Calculated properties

crystal; case; method; remark; In 1s binding energy shift in the initial-state approximation, relative to the In mean in the pristine film [eV]; In 1s binding energy shift in the initial-state approximation, relative to the same atom without the defect [eV]
amorphous 1:1:4 indium-gallium-zinc oxide; "In atom (bonded to 5 O; 3.85 Å from the defect) at an O vacancy holding one H (charge -1; as H on metal; the missing O was bonded to 1 Ga and 2 Zn; nearest metals Zn at 1.4 Å, Ga at 1.8 Å, Zn at 2.0 Å, Zn at 3.4 Å and In at 3.6 Å)"; r²SCAN; "not checked against measurements; a learned potential made the glass; it may ionize in a larger cell; metals trap two of the electrons, and in HSE06 such forms are almost never as stable as charge +1; without the cell's charged background, about 0.2 eV higher per unit of positive charge; with the core hole its sign may differ"; 0.09; -0.04
amorphous In-Zn oxide (In:Zn = 2:1); "In atom (bonded to 5 O and 1 H; to 4 O without the defect; 1.89 Å from the defect) at an O vacancy holding two H (charge 0; as two H on metals; the missing O was bonded to 2 In and 2 Zn; nearest metals Zn at 2.1 Å, In at 2.3 Å, In at 2.5 Å, In at 3.0 Å and Zn at 3.3 Å)"; r²SCAN; "not checked against measurements; a learned potential made the glass; includes a lasting rearrangement of the glass; with the core hole its sign may differ"; 0.06; -0.23
amorphous In-Zn-O with In:Zn = 1:1; "In atom (bonded to 6 O; 3.71 Å from the defect) at an O vacancy (charge 0; the missing O was bonded to 2 In and 2 Zn; nearest metals In at 1.7 Å, In at 2.0 Å, Zn at 2.1 Å, Zn at 2.5 Å and In at 3.6 Å)"; r²SCAN; "not checked against measurements; a learned potential made the glass; with the core hole its sign may differ"; 0.51; 0.02
amorphous 3:1:1 indium-gallium-zinc oxide; "In atom (bonded to 6 O; 3.94 Å from the defect) at an O vacancy with one H 4.0 Å away (charge -1; as H on metal; the missing O was bonded to 2 In and 2 Zn; the metals nearest to the vacant site are Ga at 1.6 Å, In at 1.6 Å, Zn at 2.1 Å, Ga at 3.2 Å and Zn at 3.4 Å)"; r²SCAN; "not checked against measurements; a learned potential made the glass; it may ionize in a larger cell; metals trap two of the electrons, and in HSE06 such forms are almost never as stable as charge +1; without the cell's charged background, about 0.2 eV higher per unit of positive charge; with the core hole its sign may differ"; -0.13; -0.11
amorphous In-Ga-O with In:Ga = 1:2; "In atom (bonded to 5 O; 3.08 Å from the defect) at an O vacancy holding one H (charge -1; as H on metal; the missing O was bonded to 3 Ga; nearest metals Ga at 1.6 Å, Ga at 2.1 Å, Ga at 2.9 Å, In at 3.1 Å and In at 3.4 Å)"; r²SCAN; "not checked against measurements; a learned potential made the glass; metals trap two of the electrons, and in HSE06 such forms are almost never as stable as charge +1; includes a lasting rearrangement of the glass; without the cell's charged background, about 0.2 eV higher per unit of positive charge; with the core hole its sign may differ"; -0.01; 0.04
amorphous In-Ga-Zn oxide (In:Ga:Zn = 2:1:2); "In atom (with a share of the trapped electrons; neighbours O at 2.07, 2.22, 2.27 and 2.46 Å; nearest metal In at 2.87 Å; 2.97 Å from the defect) at interstitial H (charge -1; as a hydroxyl; nearest metals Zn at 2.5 Å, In at 2.8 Å, In at 3.0 Å, In at 3.1 Å and Zn at 3.2 Å)"; r²SCAN; "not checked against measurements; a learned potential made the glass; metals trap two of the electrons, and in HSE06 such forms are almost never as stable as charge +1; without the cell's charged background, about 0.2 eV higher per unit of positive charge; with the core hole its sign may differ"; 0.20; -0.20
In2O3 (amorphous); "In atom (bonded to 6 O; 3.02 Å from the defect) at interstitial H (charge -1; as H on metal; nearest metals In at 1.9 Å, In at 2.0 Å, In at 2.8 Å, In at 3.0 Å and In at 3.3 Å)"; r²SCAN; "not checked against measurements; a learned potential made the glass; usually not the lowest form at this charge; without the cell's charged background, about 0.2 eV higher per unit of positive charge; with the core hole its sign may differ"; 0.13; -0.11
amorphous In-Ga-O with In:Ga = 2:1; "In atom (neighbours O at 2.11, 2.15, 2.21, 2.26 and 2.26 Å; H at 1.85 Å; nearest metal Ga at 3.01 Å; 1.85 Å from the defect) at an O vacancy holding one H (charge -1; as H on metal; the missing O was bonded to 2 In and 1 Ga; nearest metals In at 1.9 Å, In at 2.0 Å, Ga at 2.8 Å, In at 3.4 Å and In at 3.4 Å)"; r²SCAN; "not checked against measurements; a learned potential made the glass; it may ionize in a larger cell; metals trap two of the electrons, and in HSE06 such forms are almost never as stable as charge +1; includes a lasting rearrangement of the glass; without the cell's charged background, about 0.2 eV higher per unit of positive charge; with the core hole its sign may differ"; -0.07; -0.14
amorphous In-Ga-Zn oxide (In:Ga:Zn = 4:1:1); "In atom (bonded to 5 O; to 4 O without the defect; 3.33 Å from the defect) at an O vacancy (charge +2; the missing O was bonded to 4 In; nearest metals In at 2.0 Å, In at 2.3 Å, In at 2.5 Å, In at 2.6 Å and In at 3.1 Å)"; r²SCAN; "not checked against measurements; a learned potential made the glass; includes a lasting rearrangement of the glass; without the cell's charged background, about 0.2 eV higher per unit of positive charge; with the core hole its sign may differ"; -0.23; 0.04
amorphous 1:4:1 indium-gallium-zinc oxide; "In atom (with a share of the trapped electrons; neighbours O at 2.03, 2.13 and 2.16 Å; nearest metal Ga at 2.59 Å; 4.21 Å from the defect) at interstitial H (charge -1; as a hydroxyl; nearest metals Ga at 2.5 Å, Zn at 2.5 Å, Ga at 2.5 Å, Ga at 2.5 Å and Ga at 2.7 Å)"; r²SCAN; "not checked against measurements; a learned potential made the glass; metals trap two of the electrons, and in HSE06 such forms are almost never as stable as charge +1; includes a lasting rearrangement of the glass; without the cell's charged background, about 0.2 eV higher per unit of positive charge; with the core hole its sign may differ"; 0.19; 0.49
amorphous In-Zn oxide (In:Zn = 1:5); "In atom (bonded to 6 O; to 5 O without the defect; 3.50 Å from the defect) at interstitial H (charge -1; as a hydroxyl; nearest metals Zn at 2.4 Å, Zn at 2.6 Å, Zn at 2.7 Å, Zn at 2.9 Å and Zn at 3.0 Å)"; r²SCAN; "not checked against measurements; a learned potential made the glass; it may ionize in a larger cell; metals trap two of the electrons, and in HSE06 such forms are almost never as stable as charge +1; without the cell's charged background, about 0.2 eV higher per unit of positive charge; with the core hole its sign may differ"; -0.29; -0.36
amorphous In-Ga-Zn oxide (In:Ga:Zn = 10:1:1); "In atom (bonded to 6 O; 3.71 Å from the defect) at an O vacancy holding one H (charge -1; as H on metal; the missing O was bonded to 2 In and 1 Ga; nearest metals In at 1.6 Å, In at 2.1 Å, Ga at 2.4 Å, Zn at 3.6 Å and In at 3.9 Å)"; r²SCAN; "not checked against measurements; a learned potential made the glass; it may ionize in a larger cell; metals trap two of the electrons, and in HSE06 such forms are almost never as stable as charge +1; without the cell's charged background, about 0.2 eV higher per unit of positive charge; with the core hole its sign may differ"; 0.00; -0.03
amorphous 1:2:1 indium-gallium-zinc oxide; "In atom (bonded to 6 O; 2.61 Å from the defect) at interstitial H (charge +1; as a hydroxyl; nearest metals Ga at 2.3 Å, In at 2.6 Å, Ga at 2.8 Å, Ga at 2.8 Å and Ga at 2.9 Å)"; r²SCAN; "not checked against measurements; a learned potential made the glass; without the cell's charged background, about 0.2 eV higher per unit of positive charge; with the core hole its sign may differ"; 0.03; 0.34
amorphous In-Zn-O with In:Zn = 5:1; "In atom (bonded to 6 O; 3.62 Å from the defect) at an O vacancy (charge +2; the missing O was bonded to 4 In; nearest metals In at 2.1 Å, In at 2.4 Å, In at 2.6 Å, In at 3.1 Å and In at 3.1 Å)"; r²SCAN; "not checked against measurements; a learned potential made the glass; without the cell's charged background, about 0.2 eV higher per unit of positive charge; with the core hole its sign may differ"; -0.21; -0.01
amorphous In-Ga-O with In:Ga = 3:1; "In atom (neighbours O at 2.10, 2.10, 2.21, 2.27 and 2.50 Å; H at 1.84 Å; nearest metal Ga at 3.10 Å; 1.84 Å from the defect) at interstitial H (charge -1; as H on metal; nearest metals In at 1.8 Å, In at 2.3 Å, Ga at 2.4 Å, Ga at 2.6 Å and Ga at 2.9 Å)"; r²SCAN; "not checked against measurements; a learned potential made the glass; it may ionize in a larger cell; usually not the lowest form at this charge; without the cell's charged background, about 0.2 eV higher per unit of positive charge; with the core hole its sign may differ"; -0.38; -0.17
amorphous In-Zn-O with In:Zn = 1:3; "In atom (neighbours O at 2.07, 2.22, 2.27, 2.27 and 2.37 Å; H at 1.73 Å; nearest metal Zn at 2.90 Å; 1.73 Å from the defect) at an O vacancy with one H 3.4 Å away (charge -1; as H on metal; the missing O was bonded to 3 In and 1 Zn; the metals nearest to the vacant site are In at 1.7 Å, Zn at 2.0 Å, Zn at 2.2 Å, Zn at 2.7 Å and Zn at 3.0 Å)"; r²SCAN; "not checked against measurements; a learned potential made the glass; it may ionize in a larger cell; metals trap two of the electrons, and in HSE06 such forms are almost never as stable as charge +1; without the cell's charged background, about 0.2 eV higher per unit of positive charge; with the core hole its sign may differ"; -0.08; 0.04
amorphous In-Ga-Zn oxide (In:Ga:Zn = 2:1:1); "In atom (bonded to 6 O; 3.72 Å from the defect) at an O vacancy with one H 2.1 Å away (charge -1; as H on metal; the missing O was bonded to 2 In and 1 Ga; the metals nearest to the vacant site are Ga at 1.5 Å, In at 1.7 Å, In at 2.3 Å, Ga at 3.8 Å and In at 3.9 Å)"; r²SCAN; "not checked against measurements; a learned potential made the glass; metals trap two of the electrons, and in HSE06 such forms are almost never as stable as charge +1; without the cell's charged background, about 0.2 eV higher per unit of positive charge; with the core hole its sign may differ"; 0.06; -0.06
amorphous 3:2:1 indium-gallium-zinc oxide; "In atom (bonded to 6 O; 3.16 Å from the defect) at interstitial H (charge -1; as H on metal; nearest metals In at 1.8 Å, In at 2.2 Å, Zn at 2.8 Å, In at 3.2 Å and Ga at 3.4 Å)"; r²SCAN; "not checked against measurements; a learned potential made the glass; usually not the lowest form at this charge; without the cell's charged background, about 0.2 eV higher per unit of positive charge; with the core hole its sign may differ"; 0.17; -0.21
amorphous 1:1:2 indium-gallium-zinc oxide; "In atom (neighbours O at 2.04, 2.05, 2.07 and 2.14 Å; nearest metal Zn at 3.03 Å; 2.16 Å from the defect) at an O vacancy (charge +2; the missing O was bonded to 1 In, 1 Ga and 1 Zn; nearest metals In at 2.2 Å, Ga at 2.3 Å, Zn at 2.4 Å, Zn at 3.2 Å and Zn at 3.3 Å)"; r²SCAN; "not checked against measurements; a learned potential made the glass; without the cell's charged background, about 0.2 eV higher per unit of positive charge; with the core hole its sign may differ"; 0.90; 0.95
InGaZnO4 (amorphous); "In atom (bonded to 4 O; to 5 O without the defect; 2.41 Å from the defect) at an O vacancy (charge +2; the missing O was bonded to 3 In; nearest metals In at 2.1 Å, In at 2.2 Å, In at 2.4 Å, Ga at 3.2 Å and In at 3.3 Å)"; r²SCAN; "not checked against measurements; a learned potential made the glass; without the cell's charged background, about 0.2 eV higher per unit of positive charge; with the core hole its sign may differ"; 0.53; 0.76
amorphous In-Ga-O with In:Ga = 1:5; "In atom (bonded to 6 O; 3.61 Å from the defect) at interstitial H (charge -1; as H on metal; nearest metals In at 1.7 Å, Ga at 2.3 Å, Ga at 2.7 Å, Ga at 2.9 Å and Ga at 3.0 Å)"; r²SCAN; "not checked against measurements; a learned potential made the glass; usually not the lowest form at this charge; includes a lasting rearrangement of the glass; without the cell's charged background, about 0.2 eV higher per unit of positive charge; with the core hole its sign may differ"; -0.29; -0.28
amorphous In-Zn-O with In:Zn = 1:2; "In atom (bonded to 5 O; 3.65 Å from the defect) at an O vacancy holding one H (charge -1; as H on metal; the missing O was bonded to 3 Zn; nearest metals Zn at 1.7 Å, Zn at 1.7 Å, Zn at 2.8 Å, Zn at 3.1 Å and In at 3.1 Å)"; r²SCAN; "not checked against measurements; a learned potential made the glass; it may ionize in a larger cell; metals trap two of the electrons, and in HSE06 such forms are almost never as stable as charge +1; includes a lasting rearrangement of the glass; without the cell's charged background, about 0.2 eV higher per unit of positive charge; with the core hole its sign may differ"; -0.21; -0.14
amorphous 2:1:3 indium-gallium-zinc oxide; "In atom (with a share of the trapped electrons; neighbours O at 2.08, 2.12 and 2.31 Å; nearest metal Zn at 2.61 Å; 1.79 Å from the defect) at an O vacancy holding one H (charge -1; as H on metal; the missing O was bonded to 2 In and 2 Zn; nearest metals Zn at 1.7 Å, In at 1.8 Å, Zn at 2.0 Å, In at 2.4 Å and In at 3.5 Å)"; r²SCAN; "not checked against measurements; a learned potential made the glass; it may ionize in a larger cell; metals trap two of the electrons, and in HSE06 such forms are almost never as stable as charge +1; without the cell's charged background, about 0.2 eV higher per unit of positive charge; with the core hole its sign may differ"; -0.11; 0.12